Calculated properties

At the GGA-PBE level, S_Cd⁰ (site 1 of 2) in cadmium zinc sulfide (Cd₂Zn₃S₅) (Cm, No. 8) (30-atom supercell, referenced to the pure elements) shows an E_f of 3.05 eV. According to GGA-PBE, a monoclinic InGaO₃(100) slab (C2/m, No. 12) (slab thickness = 19.1 Å) has an EA of 4.81 eV.